DFT results

At the DFT (r2SCAN) level, rhombohedral CuCo (R-3m) shows a heat of formation of 0.1 eV/atom.

According to DFT (r2SCAN), TlCuIO6 (P312) has a heat of formation of -0.5 eV/atom.

At the DFT (r2SCAN) level, CeAc3N4 (Pmn21) shows a heat of formation of -1.4 eV/atom.

At the DFT (r2SCAN) level, Y8PtGa2 (C2/m) shows a heat of formation of -0.5 eV/atom.